Calculated properties

Calculations on a surface Hf atom (bonded to 6 O, and to N of the adsorbate; 3.2 Å below the adsorbate-free surface's top heavy atom) beside intact adsorbed NH3 on a-HfO2 with OH coverage of 6.7 nm⁻² (areal coverage of 0.84 per square nanometer) with r2SCAN ΔSCF on r2SCAN+rVV10 geometries (remark: its lab check passed, but had no case like this; one small patch, and a learned potential made the glass; less sure for a transition metal in a compound) yield a ΔE_B(Hf 4f7/2) relative to the substrate line of 0.24 eV, an initial-state contribution to the Hf 4f7/2 core-level shift relative to the substrate peak of 0.13 eV and a final-state relaxation term in BE(Hf 4f7/2) − BE(substrate Hf 4f7/2) of 0.11 eV.